Compound  Theory  Work per unit area to separate the interface into two free surfaces [J/m^2]  Closest atomic contact across the interface [Å]  Interfacial dipole shift [eV]
I4/mmm XeF2(101) on R-3m CuCrO2(1-102)  r2SCAN+rVV10  1.63  1.77  1.96